DFT results

GeTe2O8 (C2/m) (temperature: 300) was studied in r²SCAN+rVV10, where its c-axis κ_lat at 300 K from first-principles Boltzmann transport (r²SCAN) equals 3.84 W m-1 K-1.
Pt2Te (P63/mmc) was studied in G0W0@r²SCAN, where its hot-electron lifetime at 2 eV (G0W0) equals 9.9 fs, its G0W0 electron inelastic scattering length at 2 eV equals 6.8 nm, its G0W0 electron inelastic scattering length at 5 eV equals 2.6 nm, its G0W0 quasiparticle lifetime of holes 2 eV below the Fermi level equals 8.9 fs and its hole λ_inel (2 eV, G₀W₀) equals 2.4 nm.
the scandium tungsten oxide Sc6WO12 (R-3) (temperature: 300) was studied in Boltzmann equation in PET-MAD, on a structure that the potential relaxed and DFT didn't, where its direction-averaged lattice thermal conductivity at 300 K from the phonon BTE with a machine-learning interatomic potential equals 2.51 W m-1 K-1, its lattice thermal conductivity (LTC) along the highest-LTC direction, MLFF-based BTE, 300 K equals 2.53 W m-1 K-1, its lattice contribution to the thermal conductivity at 300 K, minimized over direction (Boltzmann equation, ML interatomic potential) equals 2.51 W m-1 K-1, its max-to-min anisotropy ratio of the phonon thermal conductivity at 300 K from BTE calculations with a machine-learned force field equals 1.01, its mean phonon thermal conductivity κ_ph at 300 K for isotopically pure material (Boltzmann transport, machine-learned force field) equals 2.51 W m-1 K-1 and its average phonon linewidth-to-frequency ratio at 300 K from the Boltzmann transport equation with a machine-learned interatomic potential equals 3.54 %.
Within r2SCAN meta-GGA, La10Se9S10 (P-4) is found to have a bulk modulus of 73 GPa.
the potassium beryllium hydride KBeH3 (P6_3/mmc) was studied in HSE06 hybrid DFT, where its calculated bandgap equals 3.0 eV.
Within Boltzmann equation in PET-MAD, on a structure that the potential relaxed and DFT didn't, La2Sn2O7 (lanthanum stannate) (Fd-3m) (temperature: 300) is found to have a direction-averaged lattice thermal conductivity at 300 K from the phonon BTE with a machine-learning interatomic potential of 6.20 W m-1 K-1, a lattice thermal conductivity (LTC) along the highest-LTC direction, MLFF-based BTE, 300 K of 6.20 W m-1 K-1, a lattice contribution to the thermal conductivity at 300 K, minimized over direction (Boltzmann equation, ML interatomic potential) of 6.20 W m-1 K-1, a max-to-min anisotropy ratio of the phonon thermal conductivity at 300 K from BTE calculations with a machine-learned force field of 1.00, a mean phonon thermal conductivity κ_ph at 300 K for isotopically pure material (Boltzmann transport, machine-learned force field) of 6.22 W m-1 K-1 and an average phonon linewidth-to-frequency ratio at 300 K from the Boltzmann transport equation with a machine-learned interatomic potential of 2.16 %.
The (2 1 0) surface of scandium gallium nitride Sc3GaN (Pm-3m) was studied in r2SCAN meta-GGA, where its surface formation energy equals 1.9 J/m^2.
Within r2SCAN meta-GGA, BeScAlTiO6 (P2_12_12_1) is found to have a total magnetic moment per atom of 0.0 μ_B/atom.
the scandium aluminum oxide ScAl3O6 (R3) was studied in r2SCAN meta-GGA, where its volume per atom equals 9 Å^3/atom.
intermetallic Fe3Zn (Pm-3m) was studied in revTPSS, where its formation enthalpy equals 0.0 eV atom⁻¹.
Na8Li(CN2)3(N3)3 (R3m) was studied in r2SCAN meta-GGA (remark: without LO-TO splitting), where its highest-frequency Γ mode without LO–TO splitting equals 2114 cm-1.
TiTaCN (P4/mmm) was studied in r2SCAN meta-GGA, where its volume per atom equals 10 Å^3/atom.